First-principles data

formula & system & theory & remark & result \\
\hline
BPSG dielectric containing three boron and two phosphorus atoms per 14 silicon atoms (represented by Si$_{28}$B$_6$P$_4$O$_{75}$) & reaction P=O + HCl → P(Cl)-OH of one molecule with one P=O bond, one typical 1.45 Å bond, attacked P center with r_P–O = 1.45/1.56/1.56/1.58 Å, O of P=O coordinated by 1 P & PBE0-D3(BJ) on r²SCAN+rVV10 geometries & the glass is a bond-switching model & theoretical zone-centre energy gap of the cell prior to the molecule's arrival 7.73 eV; theoretical zone-center band gap of the supercell with the intact molecule next to the reaction site 7.74 eV; theoretical HOMO–LUMO gap of the transition-state cell at Γ 6.56 eV; theoretical zone-center band gap of the reacted supercell 7.10 eV \\
MgSiO$_3$ glass & reaction Si-O + H2 → Si-H + H-O of one molecule with one Si-O bond, single site picked for low TS energy, d(Si–O) = 1.56 Å, attacked Si coordination 4 O, leaving O coordination 1 Si + 1 Mg, ∠Si–O–Mg = 144° & PBE0-D3(BJ) on r²SCAN+rVV10 geometries & a learned potential made the glass; the attacked bond doesn't fully break & theoretical HOMO–LUMO gap of the transition-state cell at Γ 5.02 eV; theoretical zone-center band gap of the reacted supercell 5.78 eV \\
InGaZnO$_4$ glass & reaction In-O + HF → In-F + H-O of one molecule with one In-O bond, one representative 2.15 Å In–O bond, attacked In bonded to 5 O, leaving O bonded to 1 Ga, 1 Zn and 2 In at 105°, 106° and 120° to the bond & PBE0-D3(BJ) on r²SCAN+rVV10 geometries & a learned potential made the glass & theoretical zone-centre energy gap of the cell prior to the molecule's arrival 3.24 eV \\
ZnSnO$_3$ glass & reaction Zn-O + H2O → Zn-OH + H-O of one molecule with one Zn-O bond, at one 2 Å bond between the attacked Zn (bonded to 4 O) and the leaving O (bonded to 2 Zn and 1 Sn, at 97° and 125° to the bond), selected for its low transition state & r²SCAN+rVV10 & a learned potential made the glass & theoretical zone-centre energy gap of the cell prior to the molecule's arrival 1.24 eV; theoretical zone-center band gap of the supercell with the intact molecule next to the reaction site 1.19 eV; theoretical HOMO–LUMO gap of the transition-state cell at Γ 1.25 eV; theoretical zone-center band gap of the reacted supercell 1.18 eV \\